Simulation summary

r²SCAN predicts that Zn4Se3S (P-43m) has a shear modulus of 31 GPa and a Young's modulus of 81 GPa.

r2SCAN+rVV10 gives Bi3Pd2Sr2 (#12) a net magnetic moment of 0.0 μB per atom.

GGA-PBEsol predicts that the (11-22) surface of Zr2O (P312) has a work function of 3.5 eV.

r²SCAN predicts that TiNb5C4 (C2/m) (remark: the magnetic order is undecided) has a largest atomic moment of 0.16 μB, a magnetisation of 0.00 T, a size of the spin polarisation at Fermi level of 0.00 % and a lead of parallel spins over the best other order of -2 meV per magnetic atom.

r²SCAN predicts that the (013) facet of CoWSi (#62) has a surface energy of 2.7 J/m².

r²SCAN predicts that Pd2NiAgO6 (#12) has a net magnetic moment of 0.0 μB per atom.

r²SCAN gives Zn7Mg6 (#166) a bulk modulus of 63 GPa.

r²SCAN gives CrBaTeO6 (#5) a volume of 15 Å³ per atom.

r²SCAN gives Ga2Ca3Si3O12 (#230) a bulk modulus of 164 GPa.

r2SCAN+rVV10 predicts that ZnCs2Se2 (#72) has a computed least direct gap of 2.87 eV.

r2SCAN+rVV10 predicts that Pt7Mn (#225) has a density of 19.67 g/cm³, an energy above competing phases of 1 meV/atom, a cohesive energy of 6.06 eV/atom and a states at Fermi level of 1.13 per eV per atom.

RPBE predicts that GaNi3Sc4 (#166) has an adsorption energy of N by RPBE of -1.65 eV.

r2SCANh predicts that Be15HgSe8S8 (#42) has a computed band gap with spin-orbit coupling of 3.33 eV, a density of 3.89 g/cm³ and an energy above competing phases of 50 meV/atom.

r²SCAN predicts that rutile TiO2 (P42/mnm) has a density of 4.25 g/cm³, an energy above competing phases of 14 meV/atom and a cohesive energy of 6.77 eV/atom. In the lab, TiO2 (P42/mnm) shows a density of 4.2 g/cm³ (rutile, 293 K) and a cohesive energy of 6.63 eV per atom (rutile).

r2SCAN+rVV10, against HSE06's band edges predicts that sodium at an interstitial site in Ag2GeTe2S (#36) has a defect's donor level, below the conduction-band bottom of 0.35 eV, a defect's acceptor level, above the valence-band top of 0.33 eV and a defect's deepest level, from the nearer band edge of 0.33 eV.

r2SCAN+rVV10 predicts that a neutral selenium vacancy defect in orthorhombic SnSe (#62) has a change of the net moment by a vacancy of 0.00 μB.